Calculated properties

Q: What does RPBE give for W replacing Al at the Σ9 (221) symmetric tilt boundary about [11̄0] in CsCl-type NiAl (one solute atom per 0.74 nm²) (remark: not checked against measurements)?
A: The minimum segregation energy over all sites, relative to a substitutional site in bulk NiAl (negative if bound) is -0.64 eV.

Q: What does r2SCAN meta-GGA give for Cu-for-Al substitution at the NiAl(110)‖bcc-Ta(110) coincidence interface (substituting on the most compressed Al site, one solute atom per 0.70 nm², matched at 2:3 surface cells, rotated by 0°, Ta strained by 0.1% and 0.1%) (remark: not checked against measurements; an idealized interface, with no sites tried inside the Ta)?
A: The segregation energy from substitutional solution in the NiAl bulk (negative when the solute is bound) is 0.05 eV.